Simulation summary

Mn2GeTcO6 (space group No. 146) by the learned potential PET-OMATPES, at its own relaxed structure and not DFT's => mean atomic volume of the MLFF-optimized structure 10.88 Å3/atom, E_f (MLIP energies, MLIP-relaxed geometries) -1.838 eV per atom, machine-learned force field energy above the hull of competing phases at MLFF-optimised geometries 15 meV per atom
SrIn2P2 (space group R-3m) by r2SCAN => magnetic moment per atom 0.00 μB per atom